DFT results

## AlB2 (P6/mmm)
phonons alone in PBEsol, at 300 K results
electron mean free path at room temperature: 28.9 nm

## LaSeBr (Pnma)
r²SCAN+rVV10 results
calculated density: 5.83 g/cm³
signed distance to the hull of all other phases (positive above): 33 meV/atom
cohesive energy Ec: 5.10 eV/atom

## Mg5CdAs (P4/mmm)
r²SCAN+rVV10 results
formation energy: -0.18 eV/atom

## Ba2N (P-3m1)
DFT-r2SCAN results
net magnetization: 0.00 μ_B/atom

## ε-VO(PO4) (Cc)
r²SCAN+rVV10 results
formation energy: -2.47 eV/atom
experimental value: VO(PO4) (phase not stated): formation enthalpy -1658.5 kJ/mol, or -2.4556 eV/atom (298 K)

## Sc4Sn3 (I-43d)
DFT-r2SCAN results
V/N: 23.9 Å³ per atom

## CaGeTe2 (R-3m), spin-restricted
DFT-r2SCAN results
calculated density: 5.10 g/cm³
cohesive energy Ec: 3.51 eV/atom

## ScSI (Pmmn)
vdW-DF-cx results
net magnetization: 0.00 μ_B/atom

## LiBiPt2O4 (P4/nmm), temperature: 300
DFT-r2SCAN results
maximum directional lattice thermal conductivity at room temperature from the Boltzmann transport equation with r2SCAN: 15.14 W m-1 K-1
smallest principal value of the lattice thermal conductivity tensor at room temperature from the Boltzmann transport equation with r²SCAN: 6.32 W m-1 K-1
ratio of maximum to minimum directional lattice thermal conductivity at room temperature from the Boltzmann transport equation with the r2SCAN functional: 2.40
κL (avg., isotopically pure, 300 K, r2SCAN-BTE): 12.32 W m-1 K-1
mean phonon Γ/ω at room temperature (r2SCAN BTE): 0.8 %
Wigner coherence term as a fraction of the total lattice thermal conductivity at room temperature (r2SCAN, Boltzmann transport): 1 %

## NaBaBN2 (P4/nmm)
DFT-r2SCAN results
remark: without LO-TO splitting
highest Γ-point phonon frequency: 1791 cm-1

## Ti2Au2Cd5 (I4/mmm)
r²SCAN+rVV10 results
calculated density: 10.19 g/cm³
signed distance to the hull of all other phases (positive above): 8 meV/atom
cohesive energy Ec: 2.88 eV/atom
N(EF): 0.30 per eV per atom

## Cs2Ti3O7 (C2/c)
r²SCAN+rVV10 results
formation energy: -3.02 eV/atom

## Cs4PbSe3 (Cm)
DFT-PBE results
net magnetization: 0.00 μ_B/atom

## Bi2SeS2 (P-3m1)
DFT-r2SCAN results
calculated density: 6.52 g/cm³
signed distance to the hull of all other phases (positive above): 38 meV/atom
cohesive energy Ec: 2.99 eV/atom

## FeSiSe (Pmn21)
DFT-HSE06 results
calculated Eg (direct): 1.52 eV

## Sr4Al6O11Te (Cm)
r²SCAN with independent particles and HSE06's gap, at 589 nm results
Δn at 589 nm (for hν < direct Eg): 0.025
n at 589 nm (for ħω < direct Eg): 1.84

## V3GeC (Cmcm)
DFT-r2SCAN results
V/N: 11.9 Å³ per atom

## LiBiTe2 (R-3m)
DFT-r2SCAN results
formation energy: -0.60 eV/atom

## LaCuS2 (P21/c)
DFT-r2SCAN results
conduction-band effective mass: 0.71 mₑ

## K2PdO2 (Immm)
r²SCAN+rVV10 results
formation energy: -1.23 eV/atom

## Sn2SBr2 (P-3m1)
DFT-HSE06 results
calculated band-gap energy: 1.23 eV

## Cs4PtAu3 (P2/m)
r²SCAN+rVV10 results
formation energy: -0.27 eV/atom

## ThOSe (P4/nmm)
DFT-r2SCAN results
high-frequency dielectric constant: 7.54

## SrS2 (P4/mbm)
DFT-r2SCAN results
calculated density: 3.45 g/cm³
signed distance to the hull of all other phases (positive above): 67 meV/atom

## Rb6(TeO3)TeF2 (R3m)
DFT-r2SCAN results
V/N: 27.7 Å³ per atom

## TiSiPo (P4/nmm)
r²SCAN+rVV10 results
net magnetization: 0.00 μ_B/atom

## NaAcS2 (R-3m), spin-restricted
DFT-r2SCAN results
calculated Eg (direct): 3.12 eV

## Cu4ZrS4 (I-42m)
r²SCAN+rVV10 results
formation energy: -0.69 eV/atom

## ScSBr (P42/mmc)
an independent-particle absorption spectrum (r²SCAN, shifted to HSE06's gap) results
birefringence (λ = 589 nm): 0.187
589 nm refractive index: 2.44
calculated absorption onset relative to the band gap: 0.82 eV

## GaSeCl (P21/m)
DFT-HSE06 results
calculated Eg (direct): 3.51 eV

## V2GaC MAX phase
phonons alone in PBEsol, at 300 K results
electron mean free path at room temperature: 6.8 nm

## CaPtSi3 (I4mm)
DFT-r2SCAN results
width of the photon-energy range with indefinite permittivity: 0.00 eV
chroma: 8
perceptual lightness L*: 74
redness (a*): 7
color coordinate b*: -2
lowest plasma energy ħω_p over all polarisations: 4.28 eV